First-principles data

Q: What does r2SCAN meta-GGA give for Ba2Ga7Si (P-4m2)?
A: The average QTAIM charge of Ba is 1.23 e, the average QTAIM charge of Ga is -0.27 e and the average QTAIM charge of Si is -0.53 e.

Q: What does r2SCAN meta-GGA give for Eu5Cr2O12 (C2/m, no. 12)?
A: The per-atom electron population of the occupied O(2p) states is 4.8 and the oxygen 2p band centre (filled states only, Fermi level at zero) is -2.94 eV.

Q: What does r2SCAN meta-GGA give for Sc8CP3Se3 (R-3m) (remark: metallic, and in good metals electrons carry most of the heat)?
A: The Pugh ratio (K/G) is 1.42, the longitudinal speed of sound is 6.48 km/s, the shear sound velocity is 3.91 km/s, the mean sound velocity v_m is 4.32 km/s, the Debye temperature T_D is 474 K and the minimal lattice thermal conductivity (k_min) is 1.1 W/(m·K).

Q: What does r2SCAN meta-GGA give for Ca2ZnAsP (P21/m, no. 11)?
A: The bulk modulus K is 56 GPa.